Computed values

formula, space group, case, functional, remark, result
Ga3NPAs, P3m1, "silicon at the arsenic position (Si_As) (site 1 of 2), substitution level 1/8", LDA, "doubtful: the moment doesn't fit the electron count, so bands are partly filled on this k-mesh", total magnetic moment per cell 0.713 Bohr magnetons; maximum atom-resolved spin moment 0.203 Bohr magnetons
IrNi5 (010), Amm2, d_slab = 6.4 Å, PBEsol, -, D(E) averaged from about 0.2 eV below to about 0.2 eV above E_F 1.685 states/eV per atom; spin polarization P close to the Fermi level -49.89 %; maximum atom-resolved spin moment 0.801 Bohr magnetons
Cu2CrSe4, I-42m, "ultrathin sheet, layer count 3", HLE17, -, ionization potential (IP) 6.5 eV
LaCo4B4 (001), P4_2/n, d_slab = 5.6 Å, MACE-MPA-0 (machine-learned potential), -, surface energy σ 2.3 J/m2
GdCuIn, P-62m, "(10-10) surface, 12.8 Å film", r2SCAN, -, surface energy σ 1.3 J/m2
Ag6ZnSn2, Immm, "(110) surface, 11.4 Å film", HSE06, -, calculated VBM–CBM gap 0.0 eV
Na2AgPO4 (100), I-42m, d_slab = 12.1 Å, HSEsol, -, calculated smallest direct gap 2.141 eV
Zr6CuBi2, P-62m, "lead at the bismuth position (Pb_Bi), 16.7% Pb doping", r2SCAN, -, D(E) averaged from about 0.4 eV below to about 0.4 eV above E_F 0.805 states/eV per atom